Computed values

Task: estimate the GAM result for Hf3WC4 (Pm-3m).
Answer: average DOS within approximately ±0.2 eV of the Fermi level 0.295 states/eV per atom, polycrystalline shear modulus in the Voigt-Reuss-Hill approximation 183.4 GPa, Hill Young's modulus E_H 446.3 GPa, stiffness matrix element C11 553.9 GPa, stiffness matrix element C12 116.9 GPa and stiffness matrix element C44 163.1 GPa

Q: What does vdW-DF-cx give for InTiZnGa (Pmmm)?
A: The average DOS within approximately ±0.2 eV of the Fermi level is 0.314 states/eV per atom and the average Fermi velocity is 6.335 10⁵ m/s.

Task: estimate the LDA result for ReMo2S3Se2Te (Cm).
Answer: average volume per atom 18.9 A^3/atom

Task: estimate the r²SCAN result for CuAu-type InCuS2 (using the YCuS2 cell parameters).
Answer: avg. NN distance r_NN 2.411 Å and average In-site bond length (6 nearest neighbors) 2.921 Å

Q: What does optB88-vdW give for LaPdZnSi2 (I-4m2)?
A: The calculated band gap E_g is 0.00 eV.

Q: What does GGA-PBEsol give for Ga2Al3Sb5 (Cm)?
A: The calculated direct gap E_g,dir is 0.814 eV.

Q: What does LDA (VWN) give for CoSi (Pnma) ((001)-plane biaxial strain: -2.4%)?
A: The average DOS within approximately ±0.2 eV of the Fermi level is 0.462 states/eV per atom.

Q: What does GGA-PBEsol give for Cs2Na2Mg4SbAs3 (I4mm)?
A: The directional harmonic mean hole mass ⟨1/m_h*⟩⁻¹ is 0.525 mₑ, the polycrystalline shear modulus in the Voigt-Reuss-Hill approximation is 10.39 GPa, the Hill Young's modulus E_H is 26.57 GPa, the Γ-point frequency of the computational cell's topmost phonon branch is 327.6 1/cm, the ΔH_mix relative to CsNaMg2Sb2 (P4mm) and CsNaMg2As2 (P4mm) is -4.590 meV per atom and the Poisson's ratio (Hill) is 0.278.

Q: What does r²SCAN give for LiMoOsAl (F-43m) ((001)-plane biaxial strain: +1.2%)?
A: The lowest optical-branch frequency at the BZ center (negative for an imaginary mode) is 176.8 1/cm.

Q: What does LDA give for In2Ga2AlN5 (R3m)?
A: The directional harmonic mean hole mass ⟨1/m_h*⟩⁻¹ is 0.319 mₑ.

Q: What does PET-MAD-S 1.6 (machine-learned potential) give for Ge4RuP4 (P1) ((001)-plane biaxial strain: -1.5%) (remark: without LO-TO splitting)?
A: The ω_max(Γ) is 389 1/cm.

Task: estimate the GGA-PBEsol result for BaSiSe3 (C2/m).
Answer: polycrystalline shear modulus in the Voigt-Reuss-Hill approximation 11.21 GPa, Hill Young's modulus E_H 29.83 GPa, Poisson's ratio (Hill) 0.331, v_L (polycrystal) 3.030 km s⁻¹, v_t (polycrystal) 1.524 km s⁻¹ and Θ_D (elastic) 168.2 K

Q: What does r²SCAN give for HfRuSi (Pnma) (remark: without LO-TO splitting)?
A: The ω_max(Γ) is 410 1/cm.

Q: What does r²SCAN give for RbBiO2 (C2/c)?
A: The average distance from Bi to its 4 nearest neighbors is 2.207 Å.

Task: estimate the GGA-PBEsol result for Ta3Al5 (Cmmm).
Answer: bulk elastic modulus 149 GPa

Q: What does HSE06 give for Sc4ZrO4 (I4/m) (remark: doubtful: it includes the strain energy of another functional's geometry)?
A: The formation energy is -2.60 eV per atom.

Q: What does r2SCAN+D3(BJ) give for LiAgAl2S4 (I-4)?
A: The calculated direct gap E_g,dir is 3.617 eV.

Q: What does HSE06 give for CsLi2BiBr6 (R-3) ((10-10)-plane biaxial strain: -0.5%)?
A: The calculated direct gap E_g,dir is 4.304 eV.

Q: What does GGA-PBEsol give for Ca2CoO3 (Immm)?
A: The average DOS within approximately ±0.2 eV of the Fermi level is 0.492 states/eV per atom, the spin polarization near the Fermi level is -78.25 %, the polycrystalline shear modulus in the Voigt-Reuss-Hill approximation is 78.48 GPa, the Hill Young's modulus E_H is 196.2 GPa, the maximum local spin moment is 0.939 Bohr magnetons and the Poisson's ratio (Hill) is 0.250.

Task: estimate the HSEsol result for TiGaTa2C4 (P2/m).
Answer: average volume per atom 10.5 A^3/atom

Task: estimate the r²SCAN result for Sc3In2Al2N7 (R-3m) (+2% equibiaxial strain in (0001), other strain components zero).
Answer: ΔE vs. the undeformed cell 14.35 meV per atom and average of the two in-plane principal stresses (tension taken as positive) 10.15 GPa

Q: What does HSE06 give for Sr2Co2GaGe (P4mm) (remark: doubtful: a missing or small moment may come from starting with too little spin, or none; without LO-TO splitting)?
A: The ω_max(Γ) is 299 1/cm.

Task: estimate the GGA-PBEsol result for PNO (Cc) (+1.5% biaxial strain in the (001) plane).
Answer: average volume per atom 13.0 A^3/atom

Q: What does HSE06 give for HfZrTi2Ni4Ge4 (Pm)?
A: The average distance from Hf to its 4 nearest neighbors is 2.506 Å and the average distance from Zr to its 4 nearest neighbors is 2.508 Å.